Calculated properties

| Formula | Symmetry | Theory | Result |
|---|---|---|---|
| Sn<sub>3</sub>Ra | P6<sub>3</sub>/mmc, #194 | DFT (r2SCAN) | spin polarisation of the current, negative for the minority spin 0.0 % |
| Hg<sub>4</sub>Ca<sub>3</sub>Po | R-3m, #166 | DFT-PBEsol | spin polarisation of the current, negative for the minority spin 0.0 %; ratio of the middle to the lowest plasma frequency 4.5 |
| Sn<sub>2</sub>NiNb<sub>4</sub>Si | I4/mcm, #140 | DFT (r2SCAN) | spin polarisation of the current, negative for the minority spin 7 %; lowest plasma frequency of any direction 1.63 eV; highest plasma frequency of any direction 2.26 eV; resistivity times mean free path 37.6 10⁻¹⁶ Ω m²; resistivity times mean free path, along the best axis 27.2 10⁻¹⁶ Ω m²; resistivity times mean free path, along the worst axis 46.4 10⁻¹⁶ Ω m² |
| LuRhC2 | Amm2 | r2SCAN+rVV10 | spin polarisation of the current, negative for the minority spin 0.0 %; root-mean-square Fermi velocity 4.69 10⁵ m/s; lowest plasma frequency of any direction 2.10 eV; resistivity times mean free path 27.8 10⁻¹⁶ Ω m²; resistivity times mean free path, along the best axis 15.1 10⁻¹⁶ Ω m²; resistivity times mean free path, along the worst axis 53.7 10⁻¹⁶ Ω m² |
| Lu2Y3In3 | P63/mcm | DFT (r2SCAN) | spin polarisation of the current, negative for the minority spin -20 %; lowest plasma frequency of any direction 1.10 eV; highest plasma frequency of any direction 2.09 eV; resistivity times mean free path 43.4 10⁻¹⁶ Ω m²; resistivity times mean free path, along the best axis 24.6 10⁻¹⁶ Ω m²; resistivity times mean free path, along the worst axis 70.2 10⁻¹⁶ Ω m² |
| IrRh<sub>2</sub>PrB<sub>2</sub> | Cccm, #66 | r2SCAN+rVV10 | spin polarisation of the current, negative for the minority spin 0.0 %; root-mean-square Fermi velocity 4.79 10⁵ m/s; lowest plasma frequency of any direction 3.00 eV; resistivity times mean free path 12.2 10⁻¹⁶ Ω m²; resistivity times mean free path, along the best axis 6.0 10⁻¹⁶ Ω m²; resistivity times mean free path, along the worst axis 26.5 10⁻¹⁶ Ω m² |
| Ir<sub>2</sub>VB<sub>2</sub> | Cc, #9 | DFT (r2SCAN) | spin polarisation of the current, negative for the minority spin 0.0 %; lowest plasma frequency of any direction 1.70 eV; highest plasma frequency of any direction 2.05 eV; resistivity times mean free path 26.9 10⁻¹⁶ Ω m²; resistivity times mean free path, along the best axis 23.9 10⁻¹⁶ Ω m²; resistivity times mean free path, along the worst axis 32.1 10⁻¹⁶ Ω m² |
| InPd<sub>2</sub>Y<sub>2</sub> | P4/mbm, #127 | DFT (r2SCAN) | spin polarisation of the current, negative for the minority spin 0.0 %; lowest plasma frequency of any direction 3.15 eV; highest plasma frequency of any direction 4.30 eV; resistivity times mean free path 19.5 10⁻¹⁶ Ω m²; resistivity times mean free path, along the best axis 14.8 10⁻¹⁶ Ω m²; resistivity times mean free path, along the worst axis 23.1 10⁻¹⁶ Ω m² |
| Zn<sub>2</sub>PdNi<sub>2</sub> | I4/mmm, #139 | DFT (r2SCAN) | spin polarisation of the current, negative for the minority spin 0.0 %; lowest plasma frequency of any direction 5.19 eV; highest plasma frequency of any direction 5.48 eV; resistivity times mean free path 9.7 10⁻¹⁶ Ω m²; resistivity times mean free path, along the best axis 9.7 10⁻¹⁶ Ω m²; resistivity times mean free path, along the worst axis 9.8 10⁻¹⁶ Ω m² |
| GaRuY<sub>4</sub> | P2<sub>1</sub>/m, #11 | DFT (r2SCAN) | spin polarisation of the current, negative for the minority spin 0.0 %; lowest plasma frequency of any direction 1.50 eV; highest plasma frequency of any direction 2.41 eV; resistivity times mean free path 31.4 10⁻¹⁶ Ω m²; resistivity times mean free path, along the best axis 22.3 10⁻¹⁶ Ω m²; resistivity times mean free path, along the worst axis 53.2 10⁻¹⁶ Ω m² |
| Zn<sub>4</sub>Y<sub>3</sub>RbTe<sub>2</sub> | R3m, #160 | DFT (r2SCAN) | spin polarisation of the current, negative for the minority spin 0.0 %; lowest plasma frequency of any direction 0.17 eV; highest plasma frequency of any direction 2.66 eV; resistivity times mean free path 45.7 10⁻¹⁶ Ω m²; resistivity times mean free path, along the best axis 30.6 10⁻¹⁶ Ω m²; root-mean-square Fermi velocity 3.70 10⁵ m/s |
| Mo<sub>6</sub>NaS<sub>8</sub> | R-3, #148 | DFT-PBEsol | spin polarisation of the current, negative for the minority spin 0.0 %; ratio of the highest to the lowest plasma frequency 1.12 |